Se$_{4}$SnTi, 2D sheet / LDA / mean density of states in a window of roughly ±0.2 eV centred on E$_{F}$: 0.209 states/eV per atom
AlIr [Pm-3m, #221], in the unit cell of CoAl / WC / mean density of states in a window of roughly ±0.2 eV centred on E$_{F}$: 0.169 states/eV per atom / mean Fermi speed: 6.049 10⁵ m/s